{"formula": "Ga3Al5As4Sb4", "sg": "R3m", "case": "Bi substituting for Sb (site 4 of 4), 1 in 12", "xc": "N12", "remark": "doubtful: it includes the strain energy of another functional's geometry", "substitution energy [eV]": 0.70}
{"formula": "stannite Cu₂GeTe₄Zn", "case": "Ca dopant on a Cu site (Ca_Cu), 1 of 10 replaced", "xc": "HSE06", "remark": "doubtful", "substitution energy [eV]": -1.30}
{"formula": "rhombohedral Bi₆I₁₂PbPt", "sg": "R3̄", "case": "Te dopant on an I site (Te_I) (3-fold site), 1 of 24 replaced", "xc": "MACE-MPA-0+D3(BJ) (machine-learned potential)", "substitution energy [eV]": 0.90}
{"formula": "Y2Cu3Si", "sg": "Pmm2", "case": "Al substituting for Si, 1 in 4", "xc": "optB86b-vdW", "remark": "doubtful: it includes the strain energy of another functional's geometry", "substitution energy [eV]": 0.52}
{"formula": "monoclinic LiSSb", "sg": "P2₁/m", "case": "O dopant on a S site (O_S), 1 of 8 replaced", "xc": "r²SCAN", "remark": "doubtful: two programs disagree under PBEsol", "substitution energy [eV]": -0.99}
{"formula": "tetragonal O₃SrTi", "case": "Ge dopant on a Ti site (Ge_Ti), 1 of 8 replaced", "xc": "PBEsol", "substitution energy [eV]": 4.38}
{"formula": "triclinic S₄SnZr", "sg": "P1", "case": "Ta dopant on a Sn site (Ta_Sn) (site 1 of 2), 1 of 4 replaced", "xc": "r2SCAN+D3(BJ)", "substitution energy [eV]": -2.29}
{"formula": "cubic In₂Zn", "sg": "Fm3̄m", "case": "Ge dopant on an In site (Ge_In), 1 of 16 replaced", "xc": "BLYP", "remark": "doubtful: it includes the strain energy of another functional's geometry", "substitution energy [eV]": 0.46}
{"formula": "tetragonal GeO₅Sr₃", "sg": "I4/mcm", "case": "Si dopant on a Ge site (Si_Ge), 1 of 4 replaced", "xc": "HSE06", "substitution energy [eV]": -3.90}
{"formula": "Sr2Hf3S8", "sg": "C2/m", "case": "Cl substituting for S (site 1 of 3), 1 in 16", "xc": "HSE06", "substitution energy [eV]": 0.73}
{"formula": "monoclinic ordered Sc₀.₆₂₅Al₀.₃₇₅N", "sg": "P2/m", "case": "C dopant on a N site (C_N) (site 2 of 4), 1 of 16 replaced", "xc": "PBEsol", "substitution energy [eV]": 4.19}
{"formula": "tetragonal AlNi", "sg": "I4₁/amd", "case": "Ga dopant on an Al site (Ga_Al), 1 of 18 replaced", "xc": "r2SCAN+rVV10", "substitution energy [eV]": 0.42}
{"formula": "trigonal Pb₂Se₂SnTe", "sg": "P3m1", "case": "Cu dopant on a Sn site (Cu_Sn), 1 of 4 replaced", "xc": "PET-OMat-S (machine-learned potential)", "substitution energy [eV]": 1.08}
{"formula": "Hg6SSe2Te3", "sg": "P1", "case": "P substituting for Te (site 1 of 3), 1 in 9", "xc": "r²SCAN", "substitution energy [eV]": 0.98}
{"formula": "Ni5CuGe2", "sg": "Pbam", "case": "Si substituting for Ge, 1 in 8", "xc": "PBEsol", "substitution energy [eV]": -0.67}
{"formula": "orthorhombic Al₂In₂NP₃", "sg": "Pmm2", "case": "Ge dopant on a P site (Ge_P) (site 1 of 2), 1 of 12 replaced", "xc": "r2SCAN+D3(BJ)", "substitution energy [eV]": 2.12}
{"formula": "trigonal Bi₄GeTe₇", "sg": "P3̄m1", "case": "Nb dopant on a Bi site (Nb_Bi) (site 2 of 2), 1 of 12 replaced", "xc": "LDA", "remark": "doubtful: it includes the strain energy of another functional's geometry", "substitution energy [eV]": 0.80}
{"formula": "cubic Ba₂O₆TaTi", "sg": "Fm3̄m", "case": "W dopant on a Ta site (W_Ta), 1 of 4 replaced", "xc": "LDA", "remark": "doubtful: it includes the strain energy of another functional's geometry", "substitution energy [eV]": 2.53}
{"formula": "monoclinic MgSe₅Sn₄", "sg": "C2/m", "case": "Bi dopant on a Sn site (Bi_Sn) (site 2 of 2), 1 of 12 replaced", "xc": "PBEsol", "substitution energy [eV]": 0.65}
{"formula": "HfNiP", "sg": "P-6m2", "case": "Al substituting for Ni, 1 in 12", "xc": "MACE-MPA-0 (machine-learned potential)", "substitution energy [eV]": 1.94}
{"formula": "GeSbTe₃", "case": "Pb dopant on a Sb site (Pb_Sb) in a sheet, 1 of 8 replaced", "xc": "MACE-MPA-0 (machine-learned potential)", "substitution energy [eV]": -0.04}
{"formula": "orthorhombic FeGa₁₂Mn", "sg": "Amm2", "case": "Al dopant on a Ga site (Al_Ga) (next to 1 Fe and 10 Ga), 1 of 24 replaced", "xc": "r²SCAN", "remark": "doubtful: the cells may differ in a second way, such as a distortion that only some of them made, so their differences needn't come from the stated change", "substitution energy [eV]": -0.34}
{"formula": "tetragonal C₂Y", "sg": "I4/mmm", "case": "Ba dopant on an Y site (Ba_Y), 1 of 8 replaced", "xc": "LDA", "remark": "doubtful: it includes the strain energy of another functional's geometry", "substitution energy [eV]": 2.60}
{"formula": "InGa3Se4", "case": "Al substituting for Ga (site 3 of 3) in a sheet, 1 in 12", "xc": "PET-MAD-S 1.6+D3(BJ) (machine-learned potential)", "substitution energy [eV]": -0.35}
{"formula": "fluorite-type Al₂Pt", "case": "Cd dopant on an Al site (Cd_Al), 1 of 16 replaced", "xc": "BEEF-vdW", "substitution energy [eV]": 1.30}
{"formula": "cubic Ag₃PSe₄", "sg": "P4̄3n", "case": "Sn dopant on a P site (Sn_P), 1 of 4 replaced", "xc": "LAK", "remark": "doubtful: it includes the strain energy of another functional's geometry", "substitution energy [eV]": -0.11}
{"formula": "GaAl2AsSb2", "sg": "P3m1", "case": "Sn substituting for Al (site 1 of 4), 1 in 16", "xc": "PBEsol", "substitution energy [eV]": 0.88}
{"formula": "monoclinic AuCa₆Zn₅", "sg": "C2/m", "case": "Al dopant on a Zn site (Al_Zn) (next to 8 Ca), 1 of 15 replaced", "xc": "HSE06", "remark": "doubtful: it includes the strain energy of another functional's geometry", "substitution energy [eV]": -0.08}
{"formula": "AlVO4", "sg": "F-43m", "case": "Cd substituting for Al, 1 in 8", "xc": "PBEsol", "substitution energy [eV]": 7.01}
{"formula": "orthorhombic AsGa₄P₂Sb", "sg": "P222₁", "case": "Si dopant on an As site (Si_As), 1 of 4 replaced", "xc": "HSE06", "remark": "doubtful: it includes the strain energy of another functional's geometry", "substitution energy [eV]": 1.84}
{"formula": "orthorhombic Rh₂Si", "sg": "Pnma", "case": "Sn dopant on a Si site (Sn_Si), 1 of 8 replaced", "xc": "r²SCAN", "substitution energy [eV]": 1.74}
{"formula": "Pd3In", "sg": "Pm-3m", "case": "W substituting for In, 1 in 8", "xc": "PBEsol", "substitution energy [eV]": 0.39}